{"formula": "Si3SnGe2", "sg": "Cm", "xc": "PBE", "alloy formation enthalpy from the Cm parent compounds SiGe and SiSn [meV/atom]": 26.32}
{"formula": "monoclinic Si3Sn2Ge", "sg": "Cm, No. 8", "xc": "r²SCAN", "remark": "doubtful: it includes the strain energy of another functional's geometry", "alloy formation enthalpy from the Cm parent compounds SiGe and SiSn [meV/atom]": 5.665}